Task: estimate the ωB97X-D3(BJ) result for gaseous SnMeI3⁺ (doublet, cation of: triiodo(methyl)tin).
Answer: largest ∠I–Sn–I 111 deg